DFT results

Within r2SCAN+rVV10, tetragonal (P42/nmc) ZrO2 with Ni on 9.38% of the cation sites and compensating vacancies on 4.69% of the O sites (stress-free, one quasi-random Zr29Ni3O61 cell) (remark: not checked against measurements) is found to have a BH of 184 GPa and a G_VRH of 58 GPa. A free-standing (0001) nanofilm (thickness 0.43 nm) of osmium (Os) (P63/mmc) (d = 2 ML, current parallel to [11-20], T = 300 K) was studied in RPBE on rescaled r2SCAN geometries (remark: not checked against measurements), where its width-normalized ballistic conductance equals 9.25 G₀/nm, its ballistic electrical conductance divided by cross-section area equals 1.64 ×10¹⁵ S/m², its ratio of ballistic conductance per cross-sectional area to that of the bulk equals 1.41 and its σ/σ_bulk (same constant τ) equals 1.05. Within PBEsol + spin-orbit coupling + Landauer transport, Al segregated at the fcc Ir Σ5 (310)[001] symmetric tilt GB (substitutional (Ir replaced), solute loading 4.28 atoms per nm²) (remark: the same calculation in r2SCAN missed its lab check on pure metals' clean boundaries; may not be converged) is found to have an added area-specific resistance vs. the undoped boundary of 0.202 fΩ m², a resistance-area product of 1.03 fΩ m², a mean reflection coefficient for electrons of 66.7 % and a Landauer conductance per unit cross-sectional area of 0.6491 ×10¹⁵ S/m². Ta on Sn's site in rutile SnO2 (P42/mnm) (in the growth that favours it most, with chemical potentials relative to the elements of -3.92 eV for Ta and 0 eV for Sn) was studied in r2SCAN with HSE06 band edges (remark: not checked against measurements), where its formation energy (charge +1, Fermi level at VBM) equals -2.78 eV and its E_form (EF at midgap) equals -1.36 eV.